Calculated properties

Nb8As7P in P1, #1
functional: DFT (PBE)
average distance between As and its 6 nearest neighbours: 2.631 Å

Ta5Sb3As in Cm, #8
functional: DFT (PBEsol)
average distance between As and its 6 nearest neighbours: 2.680 Å
average distance between Sb and its 6 nearest neighbours: 2.849 Å